Simulation summary

scalar-relativistic CCSD(T) predicts that an isolated neutral H–Rh atom pair (lowest-lying state found, measured from the free-atom dissociation limit) (remark: not checked against measurements) has an interatomic potential at 0.05 Å of 8504.7 eV, an interatomic potential at 0.07 Å of 5316.3 eV, an interatomic potential at 0.1 Å of 3100.7 eV, an interatomic potential at 0.125 Å of 2144.3 eV, an interatomic potential at 0.15 Å of 1554.7 eV and an interatomic potential at 0.2 Å of 910.6 eV.

scalar-relativistic ωB97M-V predicts that an isolated neutral K–Lu atom pair (lowest-lying state found, measured from the free-atom dissociation limit) (remark: not checked against measurements) has an interatomic potential at 1.3 Å of 45.05 eV, an interatomic potential at 1.4 Å of 31.89 eV, an interatomic potential at 1.5 Å of 22.78 eV, an interatomic potential at 1.6 Å of 16.45 eV, an interatomic potential at 1.8 Å of 8.730 eV and an interatomic potential at 2 Å of 4.733 eV.

scalar-relativistic r²SCAN predicts that an isolated pair of neutral C and Hg atoms (lowest electronic state found, relative to the separate atoms) (remark: not checked against measurements) has an interatomic potential at 1.8 Å of -0.321 eV and an interatomic potential at 2 Å of -0.916 eV.

scalar-relativistic CCSD(T) predicts that an isolated neutral Sr–In atom pair (lowest-lying state found, measured from the free-atom dissociation limit) (remark: not checked against measurements) has an interatomic potential at 2.6 Å of 0.870 eV and an interatomic potential at 2.8 Å of 0.335 eV.

scalar-relativistic CCSD(T) predicts that an isolated neutral He–Ag atom pair (lowest-lying state found, measured from the free-atom dissociation limit) (remark: not checked against measurements) has an interatomic potential at 0.7 Å of 70.77 eV, an interatomic potential at 0.8 Å of 43.98 eV, an interatomic potential at 0.9 Å of 27.77 eV, an interatomic potential at 1 Å of 17.62 eV, an interatomic potential at 1.1 Å of 11.24 eV and an interatomic potential at 1.2 Å of 7.251 eV.

scalar-relativistic ωB97M-V gives an isolated neutral Cl–Nb atom pair (lowest-lying state found, measured from the free-atom dissociation limit) (remark: not checked against measurements) an interatomic potential at 2 Å of -3.573 eV.

scalar-relativistic r²SCAN gives an isolated neutral Ar–Hf atom pair (lowest-lying state found, measured from the free-atom dissociation limit) (remark: not checked against measurements; lacks spin-orbit coupling, which matters here) an interatomic potential at 1 Å of 140.6 eV, an interatomic potential at 1.1 Å of 93.29 eV, an interatomic potential at 1.2 Å of 62.35 eV, an interatomic potential at 1.3 Å of 42.42 eV, an interatomic potential at 1.4 Å of 29.15 eV and an interatomic potential at 1.5 Å of 20.12 eV.

scalar-relativistic CCSD(T) gives an isolated neutral As–Hg atom pair (lowest-lying state found, measured from the free-atom dissociation limit) (remark: not checked against measurements) an interatomic potential at 1.8 Å of 6.531 eV, an interatomic potential at 2 Å of 2.752 eV, an interatomic potential at 2.2 Å of 1.312 eV, an interatomic potential at 2.4 Å of 0.577 eV, an interatomic potential at 2.6 Å of 0.242 eV and an interatomic potential at 2.8 Å of 0.102 eV.

scalar-relativistic ωB97M-V gives an isolated Y⁰–Y⁰ atom pair (lowest-lying state found, measured from the free-atom dissociation limit) (remark: not checked against measurements) an interatomic potential at 0.3 Å of 9494.3 eV, an interatomic potential at 0.35 Å of 6335.0 eV, an interatomic potential at 0.4 Å of 4449.8 eV, an interatomic potential at 0.45 Å of 3249.5 eV, an interatomic potential at 0.5 Å of 2324.9 eV and an interatomic potential at 0.6 Å of 1266.3 eV.

scalar-relativistic ωB97M-V predicts that an isolated pair of neutral Cu and Mo atoms (lowest electronic state found, relative to the separate atoms) (remark: not checked against measurements) has an interatomic potential at 0.7 Å of 559.1 eV, an interatomic potential at 0.8 Å of 320.0 eV, an interatomic potential at 0.9 Å of 192.0 eV, an interatomic potential at 1 Å of 118.6 eV, an interatomic potential at 1.1 Å of 74.23 eV and an interatomic potential at 1.2 Å of 46.75 eV.

scalar-relativistic ωB97M-V gives an isolated neutral Sc–Ta atom pair (lowest-lying state found, measured from the free-atom dissociation limit) (remark: not checked against measurements) an interatomic potential at 0.7 Å of 622.1 eV, an interatomic potential at 0.8 Å of 365.9 eV and an interatomic potential at 0.9 Å of 220.5 eV.

scalar-relativistic CCSD(T) gives an isolated pair of neutral N and Sn atoms (lowest electronic state found, relative to the separate atoms) (remark: not checked against measurements) an interatomic potential at 1 Å of 58.22 eV, an interatomic potential at 1.1 Å of 35.82 eV, an interatomic potential at 1.2 Å of 20.97 eV, an interatomic potential at 1.3 Å of 11.26 eV, an interatomic potential at 1.4 Å of 5.085 eV and an interatomic potential at 1.5 Å of 1.299 eV.